Task: estimate the PBEsol result for B1 HfC (ε_biax = +1% in the (110) plane, all other strains zero).
Answer: e-ph coupling constant 0.185 and electron mean free path at 300 K 22.31 nm

Q: What does r2SCAN give for NaTl-type LiCd (space group Fd-3m)?
A: The e-ph coupling constant is 0.409 and the electron mean free path at 300 K is 13.05 nm.

Task: estimate the PBEsol result for 1T-LiTiS2 ((11-20)-plane biaxial strain: +1.6%).
Answer: e-ph coupling constant 0.734 and electron mean free path at 300 K 1.836 nm

Q: What does PBEsol give for Mo?
A: The e-ph coupling constant is 0.431 and the electron mean free path at 300 K is 12.71 nm.
When Mo (Im-3m) is measured, the electron–phonon coupling constant is 0.41 (bcc, by McMillan's formula, Coulomb pseudopotential taken as 0.13).